Ag2GeTe3 (Cmc21), temperature: 300; Boltzmann equation in PET-MAD, on a structure that the potential relaxed and DFT didn't; fractional contribution of the wave-like channel to κ_ph at room temperature from the BTE using a machine-learning potential (MLP) 12.67 %; 4-phonon scattering normalised by total scattering for heat-transporting modes at room temperature (phonon Boltzmann equation, MLFF) 21.6 %; Λ_50 at room temperature (phonon BTE, MLIP) 28.7 nm; BTE-calculated a-axis lattice thermal conductivity κ_L at room temperature using a machine learning potential (MLP) 0.62 W/(m·K); lattice thermal conductivity along the b axis at room temperature from the Boltzmann transport equation with a machine-learning potential 0.77 W/(m·K); lattice thermal conductivity along [001] at room temperature obtained by solving the BTE with MLIP force constants 0.71 W/(m·K)
MgBeSe2 (I-42d), temperature: 300; Boltzmann equation in PET-MAD, on a structure that the potential relaxed and DFT didn't; fractional contribution of the wave-like channel to κ_ph at room temperature from the BTE using a machine-learning potential (MLP) 0.79 %; 4-phonon scattering normalised by total scattering for heat-transporting modes at room temperature (phonon Boltzmann equation, MLFF) 7.2 %; Λ_50 at room temperature (phonon BTE, MLIP) 120.9 nm; BTE-calculated a-axis lattice thermal conductivity κ_L at room temperature using a machine learning potential (MLP) 21.28 W/(m·K); lattice thermal conductivity along the b axis at room temperature from the Boltzmann transport equation with a machine-learning potential 21.28 W/(m·K); lattice thermal conductivity along [001] at room temperature obtained by solving the BTE with MLIP force constants 18.53 W/(m·K)
zinc germanium nitride (Pmc21), temperature: 300; Boltzmann equation in PET-MAD, on a structure that the potential relaxed and DFT didn't; fractional contribution of the wave-like channel to κ_ph at room temperature from the BTE using a machine-learning potential (MLP) 0.16 %; 4-phonon scattering normalised by total scattering for heat-transporting modes at room temperature (phonon Boltzmann equation, MLFF) 3.4 %; Λ_50 at room temperature (phonon BTE, MLIP) 466.1 nm; BTE-calculated a-axis lattice thermal conductivity κ_L at room temperature using a machine learning potential (MLP) 83.15 W/(m·K); lattice thermal conductivity along the b axis at room temperature from the Boltzmann transport equation with a machine-learning potential 67.31 W/(m·K); lattice thermal conductivity along [001] at room temperature obtained by solving the BTE with MLIP force constants 76.61 W/(m·K)
CsSr2I5 (Cmcm), temperature: 300; Boltzmann equation in PET-MAD, on a structure that the potential relaxed and DFT didn't; fractional contribution of the wave-like channel to κ_ph at room temperature from the BTE using a machine-learning potential (MLP) 22.40 %; 4-phonon scattering normalised by total scattering for heat-transporting modes at room temperature (phonon Boltzmann equation, MLFF) 17.8 %; Λ_50 at room temperature (phonon BTE, MLIP) 5.3 nm; BTE-calculated a-axis lattice thermal conductivity κ_L at room temperature using a machine learning potential (MLP) 0.59 W/(m·K); lattice thermal conductivity along the b axis at room temperature from the Boltzmann transport equation with a machine-learning potential 0.16 W/(m·K); lattice thermal conductivity along [001] at room temperature obtained by solving the BTE with MLIP force constants 0.36 W/(m·K)
Mg3NiO4 (P4/mmm), temperature: 300, grain: 20; Boltzmann equation in PET-OMat, on a structure that the potential relaxed and DFT didn't; fractional contribution of the wave-like channel to κ_ph at room temperature from the BTE using a machine-learning potential (MLP) 2.04 %; 4-phonon scattering normalised by total scattering for heat-transporting modes at room temperature (phonon Boltzmann equation, MLFF) 6.2 %; Λ_50 at room temperature (phonon BTE, MLIP) 56.3 nm; BTE-calculated a-axis lattice thermal conductivity κ_L at room temperature using a machine learning potential (MLP) 26.27 W/(m·K); lattice thermal conductivity along the b axis at room temperature from the Boltzmann transport equation with a machine-learning potential 26.27 W/(m·K); lattice thermal conductivity along [001] at room temperature obtained by solving the BTE with MLIP force constants 21.07 W/(m·K)
CuPd3O4 (Pmna), temperature: 300; Boltzmann equation in PET-MAD, on a structure that the potential relaxed and DFT didn't; fractional contribution of the wave-like channel to κ_ph at room temperature from the BTE using a machine-learning potential (MLP) 1.00 %; 4-phonon scattering normalised by total scattering for heat-transporting modes at room temperature (phonon Boltzmann equation, MLFF) 7.0 %; Λ_50 at room temperature (phonon BTE, MLIP) 104.9 nm; BTE-calculated a-axis lattice thermal conductivity κ_L at room temperature using a machine learning potential (MLP) 38.29 W/(m·K); lattice thermal conductivity along the b axis at room temperature from the Boltzmann transport equation with a machine-learning potential 31.14 W/(m·K); lattice thermal conductivity along [001] at room temperature obtained by solving the BTE with MLIP force constants 39.29 W/(m·K)
RbBaSb (P-62m), temperature: 300; Boltzmann equation in PET-MAD, on a structure that the potential relaxed and DFT didn't; fractional contribution of the wave-like channel to κ_ph at room temperature from the BTE using a machine-learning potential (MLP) 12.00 %; 4-phonon scattering normalised by total scattering for heat-transporting modes at room temperature (phonon Boltzmann equation, MLFF) 11.0 %; Λ_50 at room temperature (phonon BTE, MLIP) 13.3 nm; BTE-calculated a-axis lattice thermal conductivity κ_L at room temperature using a machine learning potential (MLP) 0.80 W/(m·K); lattice thermal conductivity along the b axis at room temperature from the Boltzmann transport equation with a machine-learning potential 0.80 W/(m·K); lattice thermal conductivity along [001] at room temperature obtained by solving the BTE with MLIP force constants 0.81 W/(m·K)
Tl2Ba2Bi2Mg11F34 (P-1), temperature: 300; Boltzmann equation in PET-MAD, on a structure that the potential relaxed and DFT didn't; fractional contribution of the wave-like channel to κ_ph at room temperature from the BTE using a machine-learning potential (MLP) 60.96 %; 4-phonon scattering normalised by total scattering for heat-transporting modes at room temperature (phonon Boltzmann equation, MLFF) 10.8 %; Λ_50 at room temperature (phonon BTE, MLIP) 4.0 nm; BTE-calculated a-axis lattice thermal conductivity κ_L at room temperature using a machine learning potential (MLP) 1.12 W/(m·K); lattice thermal conductivity along the b axis at room temperature from the Boltzmann transport equation with a machine-learning potential 1.15 W/(m·K); lattice thermal conductivity along [001] at room temperature obtained by solving the BTE with MLIP force constants 1.09 W/(m·K)
K3Na2LiP18 (P1), temperature: 300; Boltzmann equation in PET-MAD, on a structure that the potential relaxed and DFT didn't; fractional contribution of the wave-like channel to κ_ph at room temperature from the BTE using a machine-learning potential (MLP) 56.04 %; 4-phonon scattering normalised by total scattering for heat-transporting modes at room temperature (phonon Boltzmann equation, MLFF) 22.5 %; Λ_50 at room temperature (phonon BTE, MLIP) 4.9 nm; BTE-calculated a-axis lattice thermal conductivity κ_L at room temperature using a machine learning potential (MLP) 0.25 W/(m·K); lattice thermal conductivity along the b axis at room temperature from the Boltzmann transport equation with a machine-learning potential 0.31 W/(m·K); lattice thermal conductivity along [001] at room temperature obtained by solving the BTE with MLIP force constants 0.29 W/(m·K)
SrHfV2O8 (P21/c), temperature: 300; Boltzmann equation in PET-MAD, on a structure that the potential relaxed and DFT didn't; fractional contribution of the wave-like channel to κ_ph at room temperature from the BTE using a machine-learning potential (MLP) 26.50 %; 4-phonon scattering normalised by total scattering for heat-transporting modes at room temperature (phonon Boltzmann equation, MLFF) 2.0 %; Λ_50 at room temperature (phonon BTE, MLIP) 12.9 nm; BTE-calculated a-axis lattice thermal conductivity κ_L at room temperature using a machine learning potential (MLP) 2.44 W/(m·K); lattice thermal conductivity along the b axis at room temperature from the Boltzmann transport equation with a machine-learning potential 1.68 W/(m·K); lattice thermal conductivity along [001] at room temperature obtained by solving the BTE with MLIP force constants 2.60 W/(m·K)
zinc tin nitride (Pmc21), temperature: 300; Boltzmann equation in PET-MAD, on a structure that the potential relaxed and DFT didn't; fractional contribution of the wave-like channel to κ_ph at room temperature from the BTE using a machine-learning potential (MLP) 0.16 %; 4-phonon scattering normalised by total scattering for heat-transporting modes at room temperature (phonon Boltzmann equation, MLFF) 5.5 %; Λ_50 at room temperature (phonon BTE, MLIP) 271.7 nm; BTE-calculated a-axis lattice thermal conductivity κ_L at room temperature using a machine learning potential (MLP) 61.52 W/(m·K); lattice thermal conductivity along the b axis at room temperature from the Boltzmann transport equation with a machine-learning potential 48.87 W/(m·K); lattice thermal conductivity along [001] at room temperature obtained by solving the BTE with MLIP force constants 55.19 W/(m·K)
CaDy2Ta2WN6 (Cmcm), temperature: 300; Boltzmann equation in PET-OMat, on a structure that the potential relaxed and DFT didn't; fractional contribution of the wave-like channel to κ_ph at room temperature from the BTE using a machine-learning potential (MLP) 0.66 %; 4-phonon scattering normalised by total scattering for heat-transporting modes at room temperature (phonon Boltzmann equation, MLFF) 5.2 %; Λ_50 at room temperature (phonon BTE, MLIP) 85.5 nm; BTE-calculated a-axis lattice thermal conductivity κ_L at room temperature using a machine learning potential (MLP) 21.69 W/(m·K); lattice thermal conductivity along the b axis at room temperature from the Boltzmann transport equation with a machine-learning potential 25.78 W/(m·K); lattice thermal conductivity along [001] at room temperature obtained by solving the BTE with MLIP force constants 18.36 W/(m·K)
Tl2Ni2O7 (Fd-3m), temperature: 300; Boltzmann equation in PET-MAD, on a structure that the potential relaxed and DFT didn't; fractional contribution of the wave-like channel to κ_ph at room temperature from the BTE using a machine-learning potential (MLP) 7.31 %; 4-phonon scattering normalised by total scattering for heat-transporting modes at room temperature (phonon Boltzmann equation, MLFF) 7.4 %; Λ_50 at room temperature (phonon BTE, MLIP) 59.4 nm; BTE-calculated a-axis lattice thermal conductivity κ_L at room temperature using a machine learning potential (MLP) 8.28 W/(m·K); lattice thermal conductivity along the b axis at room temperature from the Boltzmann transport equation with a machine-learning potential 8.28 W/(m·K); lattice thermal conductivity along [001] at room temperature obtained by solving the BTE with MLIP force constants 8.28 W/(m·K)
TiGeO4 (Cmmm), temperature: 300; Boltzmann equation in PET-MAD, on a structure that the potential relaxed and DFT didn't; fractional contribution of the wave-like channel to κ_ph at room temperature from the BTE using a machine-learning potential (MLP) 2.73 %; 4-phonon scattering normalised by total scattering for heat-transporting modes at room temperature (phonon Boltzmann equation, MLFF) 7.2 %; Λ_50 at room temperature (phonon BTE, MLIP) 23.0 nm; BTE-calculated a-axis lattice thermal conductivity κ_L at room temperature using a machine learning potential (MLP) 14.53 W/(m·K); lattice thermal conductivity along the b axis at room temperature from the Boltzmann transport equation with a machine-learning potential 16.78 W/(m·K); lattice thermal conductivity along [001] at room temperature obtained by solving the BTE with MLIP force constants 25.36 W/(m·K)
Na4MgAlAs3 (C2/m), temperature: 300; Boltzmann equation in PET-MAD, on a structure that the potential relaxed and DFT didn't; fractional contribution of the wave-like channel to κ_ph at room temperature from the BTE using a machine-learning potential (MLP) 26.36 %; 4-phonon scattering normalised by total scattering for heat-transporting modes at room temperature (phonon Boltzmann equation, MLFF) 17.8 %; Λ_50 at room temperature (phonon BTE, MLIP) 10.0 nm; BTE-calculated a-axis lattice thermal conductivity κ_L at room temperature using a machine learning potential (MLP) 1.20 W/(m·K); lattice thermal conductivity along the b axis at room temperature from the Boltzmann transport equation with a machine-learning potential 1.15 W/(m·K); lattice thermal conductivity along [001] at room temperature obtained by solving the BTE with MLIP force constants 0.92 W/(m·K)
Ga2OF4 (P21/c), temperature: 300; Boltzmann equation in PET-MAD, on a structure that the potential relaxed and DFT didn't; fractional contribution of the wave-like channel to κ_ph at room temperature from the BTE using a machine-learning potential (MLP) 12.00 %; 4-phonon scattering normalised by total scattering for heat-transporting modes at room temperature (phonon Boltzmann equation, MLFF) 8.0 %; Λ_50 at room temperature (phonon BTE, MLIP) 21.0 nm; BTE-calculated a-axis lattice thermal conductivity κ_L at room temperature using a machine learning potential (MLP) 3.56 W/(m·K); lattice thermal conductivity along the b axis at room temperature from the Boltzmann transport equation with a machine-learning potential 4.97 W/(m·K); lattice thermal conductivity along [001] at room temperature obtained by solving the BTE with MLIP force constants 5.45 W/(m·K)
Y4Pt4O13 (Imm2), temperature: 300, grain: 50; Boltzmann equation in PET-MAD, on a structure that the potential relaxed and DFT didn't; fractional contribution of the wave-like channel to κ_ph at room temperature from the BTE using a machine-learning potential (MLP) 4.02 %; 4-phonon scattering normalised by total scattering for heat-transporting modes at room temperature (phonon Boltzmann equation, MLFF) 7.3 %; Λ_50 at room temperature (phonon BTE, MLIP) 82.1 nm; BTE-calculated a-axis lattice thermal conductivity κ_L at room temperature using a machine learning potential (MLP) 11.53 W/(m·K); lattice thermal conductivity along the b axis at room temperature from the Boltzmann transport equation with a machine-learning potential 8.86 W/(m·K); lattice thermal conductivity along [001] at room temperature obtained by solving the BTE with MLIP force constants 9.00 W/(m·K)
half-Heusler zirconium nickel tin, temperature: 300; Boltzmann equation in PET-MAD, on a structure that the potential relaxed and DFT didn't; fractional contribution of the wave-like channel to κ_ph at room temperature from the BTE using a machine-learning potential (MLP) 0.85 %; 4-phonon scattering normalised by total scattering for heat-transporting modes at room temperature (phonon Boltzmann equation, MLFF) 3.8 %; Λ_50 at room temperature (phonon BTE, MLIP) 35.6 nm; BTE-calculated a-axis lattice thermal conductivity κ_L at room temperature using a machine learning potential (MLP) 14.30 W/(m·K); lattice thermal conductivity along the b axis at room temperature from the Boltzmann transport equation with a machine-learning potential 14.30 W/(m·K); lattice thermal conductivity along [001] at room temperature obtained by solving the BTE with MLIP force constants 14.30 W/(m·K); vs experiment: thermal conductivity 8.8 W/(m K) (half-Heusler, 298 K), thermal conductivity 10 W/(m K) (half-Heusler, lattice part, approximate)
CsCuO (Pnma), temperature: 300; Boltzmann equation in PET-MAD, on a structure that the potential relaxed and DFT didn't; fractional contribution of the wave-like channel to κ_ph at room temperature from the BTE using a machine-learning potential (MLP) 13.14 %; 4-phonon scattering normalised by total scattering for heat-transporting modes at room temperature (phonon Boltzmann equation, MLFF) 20.3 %; Λ_50 at room temperature (phonon BTE, MLIP) 2.6 nm; BTE-calculated a-axis lattice thermal conductivity κ_L at room temperature using a machine learning potential (MLP) 0.56 W/(m·K); lattice thermal conductivity along the b axis at room temperature from the Boltzmann transport equation with a machine-learning potential 1.96 W/(m·K); lattice thermal conductivity along [001] at room temperature obtained by solving the BTE with MLIP force constants 0.53 W/(m·K)
barium magnesium tungstate (Fm-3m), temperature: 300; Boltzmann equation in PET-MAD, on a structure that the potential relaxed and DFT didn't; fractional contribution of the wave-like channel to κ_ph at room temperature from the BTE using a machine-learning potential (MLP) 3.56 %; 4-phonon scattering normalised by total scattering for heat-transporting modes at room temperature (phonon Boltzmann equation, MLFF) 4.5 %; Λ_50 at room temperature (phonon BTE, MLIP) 39.1 nm; BTE-calculated a-axis lattice thermal conductivity κ_L at room temperature using a machine learning potential (MLP) 8.40 W/(m·K); lattice thermal conductivity along the b axis at room temperature from the Boltzmann transport equation with a machine-learning potential 8.40 W/(m·K); lattice thermal conductivity along [001] at room temperature obtained by solving the BTE with MLIP force constants 8.40 W/(m·K)
strontium oxide (Fm-3m), temperature: 300, grain: 20; Boltzmann equation in PET-MAD, on a structure that the potential relaxed and DFT didn't; fractional contribution of the wave-like channel to κ_ph at room temperature from the BTE using a machine-learning potential (MLP) 0.88 %; 4-phonon scattering normalised by total scattering for heat-transporting modes at room temperature (phonon Boltzmann equation, MLFF) 11.9 %; Λ_50 at room temperature (phonon BTE, MLIP) 93.0 nm; BTE-calculated a-axis lattice thermal conductivity κ_L at room temperature using a machine learning potential (MLP) 12.93 W/(m·K); lattice thermal conductivity along the b axis at room temperature from the Boltzmann transport equation with a machine-learning potential 12.93 W/(m·K); lattice thermal conductivity along [001] at room temperature obtained by solving the BTE with MLIP force constants 12.93 W/(m·K); vs experiment: thermal conductivity 10 W/(m K) (ceramic, 298 K), thermal conductivity 0.12 W/(cm K) (rocksalt, 298 K)
bismuth triborate (C2), temperature: 300; Boltzmann equation in PET-MAD, on a structure that the potential relaxed and DFT didn't; fractional contribution of the wave-like channel to κ_ph at room temperature from the BTE using a machine-learning potential (MLP) 6.49 %; 4-phonon scattering normalised by total scattering for heat-transporting modes at room temperature (phonon Boltzmann equation, MLFF) 16.6 %; Λ_50 at room temperature (phonon BTE, MLIP) 17.2 nm; BTE-calculated a-axis lattice thermal conductivity κ_L at room temperature using a machine learning potential (MLP) 7.38 W/(m·K); lattice thermal conductivity along the b axis at room temperature from the Boltzmann transport equation with a machine-learning potential 3.35 W/(m·K); lattice thermal conductivity along [001] at room temperature obtained by solving the BTE with MLIP force constants 3.17 W/(m·K)
Pb3Ge10Te10S3 (R3), temperature: 300; Boltzmann equation in PET-MAD, on a structure that the potential relaxed and DFT didn't; fractional contribution of the wave-like channel to κ_ph at room temperature from the BTE using a machine-learning potential (MLP) 21.25 %; 4-phonon scattering normalised by total scattering for heat-transporting modes at room temperature (phonon Boltzmann equation, MLFF) 7.5 %; Λ_50 at room temperature (phonon BTE, MLIP) 29.0 nm; BTE-calculated a-axis lattice thermal conductivity κ_L at room temperature using a machine learning potential (MLP) 1.00 W/(m·K); lattice thermal conductivity along the b axis at room temperature from the Boltzmann transport equation with a machine-learning potential 1.00 W/(m·K); lattice thermal conductivity along [001] at room temperature obtained by solving the BTE with MLIP force constants 0.49 W/(m·K)
ScGa2O4 (C2/m), temperature: 300; Boltzmann equation in PET-MAD, on a structure that the potential relaxed and DFT didn't; fractional contribution of the wave-like channel to κ_ph at room temperature from the BTE using a machine-learning potential (MLP) 1.55 %; 4-phonon scattering normalised by total scattering for heat-transporting modes at room temperature (phonon Boltzmann equation, MLFF) 4.1 %; Λ_50 at room temperature (phonon BTE, MLIP) 85.1 nm; BTE-calculated a-axis lattice thermal conductivity κ_L at room temperature using a machine learning potential (MLP) 9.83 W/(m·K); lattice thermal conductivity along the b axis at room temperature from the Boltzmann transport equation with a machine-learning potential 31.14 W/(m·K); lattice thermal conductivity along [001] at room temperature obtained by solving the BTE with MLIP force constants 10.63 W/(m·K)
Zn2PI (Pna21), temperature: 300; Boltzmann equation in PET-MAD, on a structure that the potential relaxed and DFT didn't; fractional contribution of the wave-like channel to κ_ph at room temperature from the BTE using a machine-learning potential (MLP) 24.53 %; 4-phonon scattering normalised by total scattering for heat-transporting modes at room temperature (phonon Boltzmann equation, MLFF) 19.7 %; Λ_50 at room temperature (phonon BTE, MLIP) 9.2 nm; BTE-calculated a-axis lattice thermal conductivity κ_L at room temperature using a machine learning potential (MLP) 0.82 W/(m·K); lattice thermal conductivity along the b axis at room temperature from the Boltzmann transport equation with a machine-learning potential 0.84 W/(m·K); lattice thermal conductivity along [001] at room temperature obtained by solving the BTE with MLIP force constants 0.96 W/(m·K)
α-zinc phosphide (P42/nmc), temperature: 300; Boltzmann equation in PET-MAD, on a structure that the potential relaxed and DFT didn't; fractional contribution of the wave-like channel to κ_ph at room temperature from the BTE using a machine-learning potential (MLP) 55.49 %; 4-phonon scattering normalised by total scattering for heat-transporting modes at room temperature (phonon Boltzmann equation, MLFF) 21.2 %; Λ_50 at room temperature (phonon BTE, MLIP) 1.2 nm; BTE-calculated a-axis lattice thermal conductivity κ_L at room temperature using a machine learning potential (MLP) 0.83 W/(m·K); lattice thermal conductivity along the b axis at room temperature from the Boltzmann transport equation with a machine-learning potential 0.83 W/(m·K); lattice thermal conductivity along [001] at room temperature obtained by solving the BTE with MLIP force constants 0.61 W/(m·K)
LiHf4TiCo5Sb4Te2 (P3m1), temperature: 300; Boltzmann equation in PET-MAD, on a structure that the potential relaxed and DFT didn't; fractional contribution of the wave-like channel to κ_ph at room temperature from the BTE using a machine-learning potential (MLP) 6.29 %; 4-phonon scattering normalised by total scattering for heat-transporting modes at room temperature (phonon Boltzmann equation, MLFF) 6.3 %; Λ_50 at room temperature (phonon BTE, MLIP) 20.7 nm; BTE-calculated a-axis lattice thermal conductivity κ_L at room temperature using a machine learning potential (MLP) 4.76 W/(m·K); lattice thermal conductivity along the b axis at room temperature from the Boltzmann transport equation with a machine-learning potential 4.76 W/(m·K); lattice thermal conductivity along [001] at room temperature obtained by solving the BTE with MLIP force constants 0.63 W/(m·K)
TlLaIn12Te20 (C2), temperature: 300; Boltzmann equation in PET-MAD, on a structure that the potential relaxed and DFT didn't; fractional contribution of the wave-like channel to κ_ph at room temperature from the BTE using a machine-learning potential (MLP) 23.83 %; 4-phonon scattering normalised by total scattering for heat-transporting modes at room temperature (phonon Boltzmann equation, MLFF) 15.3 %; Λ_50 at room temperature (phonon BTE, MLIP) 32.0 nm; BTE-calculated a-axis lattice thermal conductivity κ_L at room temperature using a machine learning potential (MLP) 0.38 W/(m·K); lattice thermal conductivity along the b axis at room temperature from the Boltzmann transport equation with a machine-learning potential 0.25 W/(m·K); lattice thermal conductivity along [001] at room temperature obtained by solving the BTE with MLIP force constants 0.40 W/(m·K)
LiAlSi3As2 (R3m), temperature: 300; Boltzmann equation in PET-MAD, on a structure that the potential relaxed and DFT didn't; fractional contribution of the wave-like channel to κ_ph at room temperature from the BTE using a machine-learning potential (MLP) 1.51 %; 4-phonon scattering normalised by total scattering for heat-transporting modes at room temperature (phonon Boltzmann equation, MLFF) 7.4 %; Λ_50 at room temperature (phonon BTE, MLIP) 109.8 nm; BTE-calculated a-axis lattice thermal conductivity κ_L at room temperature using a machine learning potential (MLP) 32.41 W/(m·K); lattice thermal conductivity along the b axis at room temperature from the Boltzmann transport equation with a machine-learning potential 32.41 W/(m·K); lattice thermal conductivity along [001] at room temperature obtained by solving the BTE with MLIP force constants 8.05 W/(m·K)
CsZnAlAs2 (I-4m2), temperature: 300; Boltzmann equation in PET-MAD, on a structure that the potential relaxed and DFT didn't; fractional contribution of the wave-like channel to κ_ph at room temperature from the BTE using a machine-learning potential (MLP) 4.57 %; 4-phonon scattering normalised by total scattering for heat-transporting modes at room temperature (phonon Boltzmann equation, MLFF) 21.6 %; Λ_50 at room temperature (phonon BTE, MLIP) 9.4 nm; BTE-calculated a-axis lattice thermal conductivity κ_L at room temperature using a machine learning potential (MLP) 2.25 W/(m·K); lattice thermal conductivity along the b axis at room temperature from the Boltzmann transport equation with a machine-learning potential 2.25 W/(m·K); lattice thermal conductivity along [001] at room temperature obtained by solving the BTE with MLIP force constants 0.72 W/(m·K)
MgHf5TiTaCo7Sb8 (R3m), temperature: 300; Boltzmann equation in PET-MAD, on a structure that the potential relaxed and DFT didn't; fractional contribution of the wave-like channel to κ_ph at room temperature from the BTE using a machine-learning potential (MLP) 4.76 %; 4-phonon scattering normalised by total scattering for heat-transporting modes at room temperature (phonon Boltzmann equation, MLFF) 3.8 %; Λ_50 at room temperature (phonon BTE, MLIP) 39.3 nm; BTE-calculated a-axis lattice thermal conductivity κ_L at room temperature using a machine learning potential (MLP) 6.90 W/(m·K); lattice thermal conductivity along the b axis at room temperature from the Boltzmann transport equation with a machine-learning potential 6.90 W/(m·K); lattice thermal conductivity along [001] at room temperature obtained by solving the BTE with MLIP force constants 1.91 W/(m·K)
Cs2Li3GaO4 (Ibam), temperature: 300; Boltzmann equation in PET-MAD, on a structure that the potential relaxed and DFT didn't; fractional contribution of the wave-like channel to κ_ph at room temperature from the BTE using a machine-learning potential (MLP) 12.90 %; 4-phonon scattering normalised by total scattering for heat-transporting modes at room temperature (phonon Boltzmann equation, MLFF) 17.9 %; Λ_50 at room temperature (phonon BTE, MLIP) 12.4 nm; BTE-calculated a-axis lattice thermal conductivity κ_L at room temperature using a machine learning potential (MLP) 6.21 W/(m·K); lattice thermal conductivity along the b axis at room temperature from the Boltzmann transport equation with a machine-learning potential 4.92 W/(m·K); lattice thermal conductivity along [001] at room temperature obtained by solving the BTE with MLIP force constants 1.99 W/(m·K)